We ran HSE06+D3 on HfSnSSe₃ in P3m1 (at 2 GPa) and found that its length of lattice vector a is 3.699 Å, its unit-cell edge length c is 11.89 Å, its ρ_calc is 6.675 g/cc, its average nearest-neighbour interatomic distance is 2.623 Å, its shortest Sn–X distance (X in the first shell) is 2.571 Å and its longest Sn–neighbour distance in the first coordination sphere is 2.658 Å.
We ran r²SCAN on GaAlN₂ in P4̄m2 and found that its length of lattice vector a is 3.140 Å, its unit-cell edge length c is 8.855 Å, its ρ_calc is 4.744 g/cc, its average nearest-neighbour interatomic distance is 1.913 Å, its shortest N–X distance (X in the first shell) is 1.892 Å and its longest N–neighbour distance in the first coordination sphere is 1.950 Å.
When Al₃BP₃Sb in P3m1 (at 4 GPa) is calculated with PBEsol, the length of lattice vector a is 3.710 Å, the unit-cell edge length c is 12.77 Å, the ρ_calc is 3.343 g/cc, the average nearest-neighbour interatomic distance is 2.274 Å, the shortest P–X distance (X in the first shell) is 2.202 Å and the longest P–neighbour distance in the first coordination sphere is 2.348 Å.
When NbWRu6Si4 in I4/mmm (-1% uniaxial strain along [001]) is calculated with PBEsol, the length of lattice vector a is 4.090 Å, the unit-cell edge length c is 18.79 Å, the ρ_calc is 10.52 g/cc, the average nearest-neighbour interatomic distance is 2.518 Å, the shortest Nb–X distance (X in the first shell) is 2.751 Å and the longest Nb–neighbour distance in the first coordination sphere is 3.199 Å.
We ran PBEsol on NaAgF2 in C2/m and found that its length of lattice vector a is 5.645 Å, its b lattice parameter is 3.261 Å, its unit-cell edge length c is 6.803 Å, its ρ_calc is 4.655 g/cc, its average nearest-neighbour interatomic distance is 2.088 Å and its average bond length from Ag to its 2 closest atoms is 2.033 Å.
Experiment gives Cd3PCl3 (trigonal, P-3) a density of 4.4 g/cm³ (powder, measured density). When Cd₃PCl₃ in Pm is calculated with r²SCAN, the length of lattice vector a is 6.964 Å, the b lattice parameter is 4.374 Å, the unit-cell edge length c is 7.033 Å, the ρ_calc is 3.707 g/cc, the average nearest-neighbour interatomic distance is 2.514 Å and the angle β between the conventional lattice vectors a and c is 97.03 degrees.
When BeZnTe2 in P-4m2 (+0.75% uniaxial strain along [001]) is calculated with r²SCAN, the length of lattice vector a is 4.142 Å, the unit-cell edge length c is 5.971 Å, the ρ_calc is 5.343 g/cc, the average nearest-neighbour interatomic distance is 2.520 Å, the shortest Te–X distance (X in the first shell) is 2.484 Å and the longest Te–neighbour distance in the first coordination sphere is 2.625 Å.
We ran r²SCAN on In₂SbGaAlAs₅ in Cm (+1.5% uniaxial deformation along [001]) and found that its length of lattice vector a is 21.04 Å, its b lattice parameter is 4.155 Å, its unit-cell edge length c is 6.266 Å, its ρ_calc is 5.080 g/cc, its average nearest-neighbour interatomic distance is 2.519 Å and its shortest Al–X distance (X in the first shell) is 2.441 Å.
We ran r²SCAN on Mg₂Cd₃S₅ in R3m (-0.75% biaxial strain parallel to (0001)) and found that its length of lattice vector a is 4.066 Å, its unit-cell edge length c is 50.45 Å, its ρ_calc is 3.767 g/cc, its average nearest-neighbour interatomic distance is 2.481 Å, its shortest Cd–X distance (X in the first shell) is 2.525 Å and its longest Cd–neighbour distance in the first coordination sphere is 2.542 Å.
We ran PBEsol on Ga2NP in P3m1 and found that its length of lattice vector a is 3.503 Å, its unit-cell edge length c is 5.842 Å, its ρ_calc is 4.933 g/cc, its average nearest-neighbour interatomic distance is 2.064 Å, its shortest Ga–X distance (X in the first shell) is 1.955 Å and its longest Ga–neighbour distance in the first coordination sphere is 2.355 Å.
When BaIrPdO₆ in P312 (-0.8% biaxial strain parallel to (0001)) is calculated with r²SCAN, the length of lattice vector a is 5.187 Å, the unit-cell edge length c is 5.818 Å, the ρ_calc is 6.518 g/cc, the average nearest-neighbour interatomic distance is 2.018 Å, the shortest Pd–X distance (X in the first shell) is 1.992 Å and the longest Pd–neighbour distance in the first coordination sphere is 1.992 Å.
When V5Au in Cmmm is calculated with r²SCAN, the length of lattice vector a is 4.411 Å, the b lattice parameter is 12.26 Å, the unit-cell edge length c is 3.067 Å, the ρ_calc is 9.041 g/cc and the average nearest-neighbour interatomic distance is 2.497 Å.
When Zr₂As in I4/mmm (at 4 GPa) is calculated with r²SCAN, the length of lattice vector a is 3.904 Å, the unit-cell edge length c is 15.08 Å, the ρ_calc is 7.438 g/cc, the average nearest-neighbour interatomic distance is 2.755 Å, the shortest As–X distance (X in the first shell) is 2.753 Å and the longest As–neighbour distance in the first coordination sphere is 2.856 Å.
Experiment gives BAs (zincblende, F-43m) at ambient pressure a density of 5.22 g/cm³ (300 K). When wurtzite BAs in P63mc (at 4 GPa) is calculated with r²SCAN, the length of lattice vector a is 3.337 Å, the unit-cell edge length c is 5.530 Å, the ρ_calc is 5.338 g/cc, the average nearest-neighbour interatomic distance is 2.049 Å, the shortest B–X distance (X in the first shell) is 2.049 Å and the longest B–neighbour distance in the first coordination sphere is 2.068 Å.
When Sb₂SSe₂ in C2/m is calculated with r²SCAN+D3(BJ), the length of lattice vector a is 6.894 Å, the b lattice parameter is 3.978 Å, the unit-cell edge length c is 9.787 Å, the ρ_calc is 5.519 g/cc, the average nearest-neighbour interatomic distance is 2.800 Å and the average bond length from Sb to its 6 closest atoms is 2.835 Å.
When MgGeO3 (R-3) is measured, a = 4.933, c = 13.734 Å (ilmenite type, high-pressure phase) and the density is 4.97 g/cm³ (ilmenite). When ilmenite-type magnesium metagermanate is calculated with r²SCAN, the length of lattice vector a is 4.943 Å, the unit-cell edge length c is 13.75 Å, the ρ_calc is 4.964 g/cc, the average nearest-neighbour interatomic distance is 1.894 Å, the shortest O–X distance (X in the first shell) is 1.863 Å and the longest O–neighbour distance in the first coordination sphere is 2.176 Å.